DFT results

Formula & Symmetry & System & Method & Remark & Result \\
\hline
magnesium metasilicate post-perovskite & - & C atom occupying an O lattice site (site 2 of 2), 1-in-36 replacement & r2SCAN meta-GGA & - & length of lattice vector a 2.699 Å; lattice parameter b 9.179 Å; c-axis lattice parameter 6.632 Å; average of the 2 shortest interatomic distances from the doping site 1.895 Å; change in cell volume per atom 1.125 % \\
SrH$_2$S$_2$ & P$\bar{3}$m1 & neutral H vacancy defect, cell size N$_{atoms}$ = 45 & rVV10 & - & net spin magnetization integrated over the cell 1 μB \\
BaSrZrS2Te2 & Cmcm & - & HSE06 hybrid DFT & - & density 4.922 g/cm3; ⟨d$_{NN}$⟩ 2.863 Å; length of lattice vector a 7.052 Å; lattice parameter b 17.24 Å; c-axis lattice parameter 7.052 Å; avg. distance from Ba to its 9 NNs 3.478 Å \\
Li$_2$SrAsH & Cmcm & - & HISS & - & calculated bandgap 2.12 eV \\
NbMnAu$_2$ & P4/mmm & neutral H in an interstitial position, cell size N$_{atoms}$ = 32 & r2SCAN meta-GGA & - & density of states within about 0.4 eV of the Fermi energy 0.546 states/eV per atom; net spin magnetization integrated over the cell 0.000 μB; largest single-site spin moment (m$_{max}$) 4.055 μB \\
beta-technetium trichloride & - & neutral Cl self-interstitial, 32-atom host supercell, Cl-rich regime & PET-OMAD-S (machine-learned potential) & doubtful: it includes the strain energy of another functional's geometry & defect formation enthalpy ΔH$_f$ 1.64 eV \\
KSrSb & P6$_3$/mmc & (10$\bar{1}$0) surface, slab thickness = 5.0 Å & r2SCAN meta-GGA & - & ⟨d$_{NN}$⟩ 3.337 Å; separation of the film's two opposite outermost atomic planes 3.583 Å; closest atom–atom distance 3.207 Å \\
LaCu$_2$Sb$_2$ & Cmme & Bi atom occupying a Sb lattice site (4-fold site), 1-in-12 replacement & r²SCAN+SOC & - & density of states within about 0.4 eV of the Fermi energy 0.274 states/eV per atom \\
tungsten & - & substitutional Na impurity, 1-in-32 replacement & r²SCAN+SOC & - & energy of substitution 3.85 eV \\
CsRb$_2$Ag$_3$Bi$_2$ & R$\bar{3}$m & - & HSE06 hybrid DFT & - & bulk modulus B 16 GPa \\
Cr$_2$CoC & Pnma & - & MACE-MPA-0 (machine-learned potential) & - & formation energy per atom -0.08 eV per atom \\
Nb$_6$RhAu & Pm$\bar{3}$ & Hf atom occupying a Nb lattice site, 1-in-24 replacement & r2SCAN meta-GGA & - & density of states within about 0.4 eV of the Fermi energy 0.927 states/eV per atom \\
GST124 & R3m & Se atom occupying a Ge lattice site, 1-in-4 replacement & CAM-B3LYP & doubtful & calculated largest eigenvalue gap in the neighborhood of the Fermi level 2.565 eV; calculated occupied-unoccupied gap 2.565 eV \\
orthorhombic magnesium germanium nitride & Pna2$_1$ & In atom occupying a Ge lattice site, 1-in-8 replacement & r2SCAN meta-GGA & - & length of lattice vector a 5.561 Å; lattice parameter b 6.651 Å; c-axis lattice parameter 5.216 Å; average of the 4 shortest interatomic distances from the doping site 2.108 Å; change in cell volume per atom 2.744 % \\
MgZnGa2Al2O8 & Imm2 & - & G0W0+BSE & - & index of refraction at 589 nm (excitons included) 1.839 \\
Nb$_4$Ru$_5$Ni & C2/m & - & r2SCAN meta-GGA & - & density of states within about 0.2 eV of the Fermi energy 0.644 states/eV per atom \\
V$_3$Ru & Fm$\bar{3}$m & neutral vanadium vacancy defect (next to 8 V), cell size N$_{atoms}$ = 32 & HSE06 hybrid DFT & - & density of states within about 0.4 eV of the Fermi energy 0.566 states/eV per atom \\
Hf$_4$C$_3$O & Cmmm & B atom occupying a C lattice site (site 1 of 2), 1-in-12 replacement & v2-sregTM & - & density of states within about 0.4 eV of the Fermi energy 0.225 states/eV per atom \\
ScZrRuFe & F$\bar{4}$3m & (110) surface, slab thickness = 6.7 Å & HSE06 hybrid DFT & - & work function Φ 4.25 eV \\
Fe$_3$Pd$_2$Pt$_2$Ni$_2$ & Cm & - & OFR2 & - & magnetic moment 1.32 μB/atom \\
CaPb$_4$TeSe$_4$ & I4/m & - & HSE06 hybrid DFT & - & calculated bandgap 1.50 eV \\
Hf$_5$NbFe$_4$ & P4/mmm & (101) surface, slab thickness = 9.2 Å & r2SCAN meta-GGA & doubtful & magnetic moment 0.45 μB/atom \\
IrIn$_6$Se$_2$S & P1 & - & HSE06 hybrid DFT & - & density of states within about 0.4 eV of the Fermi energy 0.176 states/eV per atom \\
Sc$_2$AsTe & R$\bar{3}$m & - & r2SCAN meta-GGA & - & formation energy per atom -1.53 eV per atom \\